Simulation summary

a freestanding ZrO2 membrane with (101) faces and 6 cation layers, derived from the tetragonal P42/nmc polymorph (hkl with respect to a = 3.6 Å, b = 3.6 Å, c = 5.2 Å, bare surfaces, 1 Hf on Zr sites per 45 Å² supercell, dopants at the film centre) was studied in r2SCAN+rVV10 (remark: not checked against measurements), where its average bond-vector distortion on doping, cation layer 1 from the surface, two-face average equals 0.03 Å, its average bond-vector distortion on doping, cation layer 2 from the surface, two-face average equals 0.01 Å and its average bond-vector distortion on doping, cation layer 3 from the surface, two-face average equals 0.01 Å.
Within rev-vdW-DF2, the decomposition of surface-bound Mo(CO)5 to surface-bound Mo(CO)4 and CO on silicon-terminated Mo5Si3(110) is found to have a Mo–C distance in the transition state, breaking bond of 3.82 Å, a ν‡ (magnitude of the imaginary frequency, fixed slab) of 11 cm^-1, a transition-state net Bader charge of the adsorbate of -0.51 e and a ZPE correction to Ea,fwd of -0.01 eV.
Within HSE06 on r2SCAN geometries, an O atom (bonded to 3 In and 1 Zn at 2.01 to 2.22 Å) in amorphous oxide of In and Zn in the atomic ratio 5:1 (non-defective cell, melt-quench realization 7) (remark: such values missed their lab check; a learned potential made the glass) is found to have a ¹⁷O C_Q of -2.12 MHz.
HBr-covered GaAs(110) (0.7 HBr/nm², initially bare) (1.35 nm² surface cell) was studied in r2SCAN+rVV10, where its number of back bonds broken in the simulation cell equals 0.
An interstitial H atom adjacent to a Si vacancy in β-Si3N4 (P6_3/m) (net spin moment: 0 μB for charge -1, 1 μB for charge -2, metastable defect configuration for charge -2) was studied in r2SCAN (remark: one charge is never the lowest (negative U); from an extrapolated curve; such values missed their lab check), where its ΔE_rel at q = -1, initial geometry q = -2 equals 1.60 eV.
Within r2SCAN+rVV10, the removal of one surface atom as GaF3(g) on GaN(10-10), with one F on each top Ga and one H on each top N, after adsorbing 4.1 HF per nm² (0.99 nm² cell) (remark: not checked against measurements; a rebuilt layer, which a real surface needn't reach; an upper bound) is found to have a ΔE_rem (minimum over sites found, any ligands supplied by the surface) of 2.74 eV.
One Ar atom in Zr2Al2O7 in the amorphous state (at one cell's bottleneck, in a ring of 6 Zr and 6 O atoms, centred 1.05 Å from the nearest atom of the undisturbed glass, closest contact Ar to O 2.49 Å) was studied in r2SCAN+rVV10 (remark: not checked against measurements; a learned potential made the glass; bonds of the glass change; one of the path's saddles is unconfirmed, so the barrier may be too low; a lower path may be missing), where its percolation barrier for permeation through the glass, measured from the free gas equals 6.93 eV, its overall diffusion barrier along the optimal minimum-energy path (MEP) through the glass, referenced to the lowest-energy site equals 4.78 eV and its change in the permeation barrier due to zero-point motion equals 0.04 eV.
Within HSE06, Si replacing Zr adjacent to Nb replacing Zr in monoclinic ZrO2 (P2_1/c) (charge 0, spin 1/2, about C1 symmetry, nucleus: Zr with 7 O at 2.03 to 2.36 Å, 3.5 Å from the atom with the most spin) is found to have an integrated spin magnetization in the atom's Voronoi volume of 0.004 electrons, a s contribution to the site's PAW-sphere spin magnetisation of 0.001 electrons and a Nd↑ − Nd↓ in the atom's PAW sphere of 0.003 electrons.
The band of the Si-O stretch of O bonded to Hf and Si (mixed with the Hf-O stretch of O bonded to Hf and Si; one mode per cell) at the reacting site after the step Hf-O-H* + Hf(NMe2)4 → Hf-O-Hf(NMe2)3* + HNMe2 (earlier: HfCl4 binds at O-H and loses Cl as HCl, then H2O replaces the grafted group's Cl with OH, releasing HCl (three times)) on α-cristobalite SiO2(101) with a single-silanol density of 4.9 nm⁻² (cell area 1.6 nm²) was studied in rev-vdW-DF2 (remark: such values missed their lab check in r2SCAN+rVV10; the product may have lower forms), where its harm. freq. equals 1014 cm^-1.
Within r2SCAN+rVV10, the etch step HF(g) → F (on 1 Ga) + H (on 1 O) (HF splitting its H-F bond, starting over Ga and O) on hydroxylated β-Ga2O3(010), with 5.8 terminal OH and 5.8 bridging OH per nm² (1.37 nm² cell) is found to have a scissile F–H bond length in the transition structure of 0.95 Å.
Within rev-vdW-DF2, a bilayer of GaSe-type GaInS2 (S-Ga-In-S from the bottom) sliding from AbbA BaaB to AbbA CbbC stacking (anion positions in capital letters, lowest atomic plane first) (remark: not checked against measurements; this method probably binds layers somewhat too strongly) is found to have an interlayer binding energy (in AbbA CbbC stacking) of 15.79 meV/Å², an interlayer sliding barrier from the AbbA CbbC stacking of 15.99 meV per unit cell, a sliding barrier per area (out of AbbA CbbC stacking) of 1.324 meV/Å² and a ΔE_slide out of AbbA BaaB stacking of 14.38 meV per unit cell.
Ta/N co-substituted polar orthorhombic ZrO2, Ta at 6.25% of the cation sublattice and N at 3.12% of the anion sublattice (fully relaxed, single Zr30Ta2O62N2 SQS) was studied in r2SCAN+rVV10, where its ⟨δ_polar⟩ of the anions from fluorite sites equals 0.283 Å.
Within HSE06 on r2SCAN geometries, a Zn atom (bonded to 3 O and 1 H; to 3 O without the defect; 1.70 Å from the defect) at an O vacancy holding one H (charge -1; as H on metal; the missing O was bonded to 1 Ga and 3 Zn; nearest metals Zn at 1.7 Å, Zn at 1.9 Å, Ga at 2.2 Å, Zn at 2.6 Å and Ga at 3.2 Å) in amorphous oxide of Ga and Zn in the atomic ratio 1:1 (remark: such values missed their lab check; a learned potential made the glass; metals trap two of the electrons) is found to have a ⁶⁷Zn quadrupole coupling constant (C_Q) of 25.5 MHz.
the reaction Al(CH3)3* → Al(CH3)2* + CH3* on Al/Ni-terminated NiAl(110) precovered with 1.2 iPr-dad per nm² (1.64 nm² cell, iPr-dad: 1,4-diisopropyl-1,4-diazabutadiene) was studied in rev-vdW-DF2, where its Al–C distance in the transition state, breaking bond equals 2.93 Å, its ν‡ (magnitude of the imaginary frequency, fixed slab) equals 78 cm^-1, its transition-state net Bader charge of the adsorbate equals 0.06 e and its ZPE correction to Ea,fwd equals -0.02 eV.
Te replacing As in cubic AlIn3As4 (P-43m) (chemically ordered alloy) was studied in r2SCAN+rVV10 with HSE06 band edges (remark: this method missed its lab check), where its most positive stable charge state equals 1 e and its lower end of the stable charge-state range equals 0.00 e.
Within ωB97X-D3(BJ), the transition state of the gas-phase protolysis ScCp2Cl + N2H4 → Sc(NH2NH)CpCl + CpH (singlet-state reaction) is found to have a r(H–C) for the bond being formed of 1.31 Å and a MBO(H···C) for the bond being formed of 0.58.
Within LAK on r2SCAN+rVV10 geometries, 2H-WSe2:Ti (P63/mmc, [Ti] = 6.7×10²⁰ cm⁻³, 4.17% of W sites) (neutral dopants periodically arranged in the layered bulk, cell fixed to the undoped r2SCAN+rVV10 one, spin-orbit interaction omitted) (remark: not checked against measurements; its carriers are neither clearly free nor bound) is found to have a doping-induced shift of the lowest level of the split conduction band edge (minority spin) of 0.025 eV, a share of the minority-spin CBM spectral weight carried by the lowest split level of 43 %, a dopant-induced shift ΔE of the second-lowest sublevel of the minority-spin conduction-band edge of 0.080 eV, a share of the conduction-band-edge spectral weight in its second-lowest split component (minority spin) of 27 %, a doping-induced shift of the third-lowest level into which the conduction band edge splits, minority spin of 0.137 eV and a third-lowest split CB-edge level spectral weight, minority spin of 26 %.
Within r2SCAN ΔSCF on r2SCAN+rVV10 geometries, an O atom (bonded to C, and to Si of the surface) of intact adsorbed Co2(CO)8 on CoSi2(111) (bare, Si-Co-Si termination) (adsorbed at an areal density of 0.91/nm²) (remark: not checked against measurements; at best metastable, as a reacted form is lower) is found to have a ΔEB(O 1s) + Φ(adsorbate-free surface), relative to the average over 6 O bonded to C in gaseous Co2(CO)8 of -3.09 eV, an initial-state part of the O 1s shift (relative to O bonded to C in gaseous Co2(CO)8, a mean over 6 such atoms, after adding the adsorbate-free surface's work function) of -0.43 eV and a final-state (screening) part of the O 1s shift (relative to O bonded to C in gaseous Co2(CO)8, a mean over 6 such atoms, after adding the adsorbate-free surface's work function) of -2.66 eV.
Within PBEsol, the band of the bend of CH bonded to two C and Ru (mixed with the C-C stretch of CH bonded to two C and Ru; the 3rd highest in wavenumber of 6 such; 2 modes per cell) at the reacting site after the step O-H* + RuCp2 → O-Ru(C5H5)* + CpH on hydroxylated m-HfO2(-111) (2.3 terminal OH and 2.3 μ-OH per nm²) (cell area 1.3 nm²) (remark: not checked against measurements; the product may have lower forms; rough, from few k-points) is found to have an in-plane IR intensity per cell (x + y) of 2.9 km/mol.
A Si dangling bond (backed by three Si, a model of the Pb1 centre) near the interface of SiO2 on a Si(001) substrate (0.6 Å into the Si from interface 2, total charge 0, reaction: Si-H + H2S → Si-SH + H2) was studied in r2SCAN (remark: one path at one site in one model; the reactants have a lower arrangement; not checked against measurements), where its energy of the initial state with respect to a lone neutral passivated site and a free H2S molecule equals 0.95 eV.
Within HSE06 on r2SCAN geometries, an O atom (bonded to 1 In and 2 Zn; to 1 In and 3 Zn without the defect; 3.13 Å from the defect) at an O vacancy (charge 0; the missing O was bonded to 1 Ga and 3 Zn; nearest metals Zn at 1.2 Å, Ga at 1.9 Å, Zn at 2.3 Å, Zn at 2.6 Å and Zn at 3.6 Å) in amorphous InGaZnO_x (In/Ga/Zn molar ratio 2/1/2) (remark: such values missed their lab check; a learned potential made the glass) is found to have a ¹⁷O C_Q of 4.50 MHz.
F⁻(aq) with NH4⁺(aq) cleaving the Si-Si bond of SiF2-Si on an edge of a ten-atom silicon cluster capped with H modelling a (100) surface (with 3 extra water molecules treated explicitly, 1 mol L⁻¹ preassembled etchant, via an associative pathway) was studied in PBE0-D3(BJ)/SMD//B3LYP-D4 (remark: this method missed its lab check; no saddle was found, so a constrained structure stands in for it; in ωB97M-V/SMD it lies below a neighboring minimum, so is no barrier from that side), where its Gibbs free energy of TS2 (Si–Si bond cleavage) relative to the separated reactants at 25 °C equals 41.3 kJ mol⁻¹.
the gas-phase protolysis ZrF4 + HN(CH3)2 → Zr(N(CH3)2)F3 + HF was studied in r2SCAN-D4//ωB97X-D3(BJ) (remark: the same calculation in ωB97M-V missed its lab check on transition metals' reaction enthalpies), where its enthalpy of reaction at 298 K equals 103.1 kJ mol⁻¹.
Tc replacing Al in sapphire (Al2O3) (total magnetization (μB): 3 for q = +1, 2 for q = 0) was studied in DD-r2SCAN (remark: such values missed their lab check), where its emission FWHM at 0 K for electron capture in charge state +1 equals 0.75 eV and its FWHM at 0 K of the luminescence from hole capture by a centre of charge 0 equals 0.75 eV.